First-principles data

Task: estimate the MACE-MPA-0 (machine-learned potential) result for 6H-SiC [P63mc] (-2% biaxial strain in the (0001) plane).
Answer: energy relative to the unstrained cell 15.46 meV/atom and mean in-plane stress, positive in tension -12.09 GPa

Task: estimate the r2SCAN meta-GGA result for MoRu2Al [Fm-3m, No. 225].
Answer: volume 14.1 Å³/atom

Task: estimate the SevenNet-0 (machine-learned potential) result for YInN2 [I4/mmm, No. 139].
Answer: formation energy -0.76 eV/atom

Q: What does r2SCAN meta-GGA give for Ba2SrTi3O9 [Pm] (+2.4% biaxial strain in the (001) plane)?
A: The energy relative to the unstrained cell is 8.140 meV/atom and the mean in-plane stress, positive in tension is 4.637 GPa.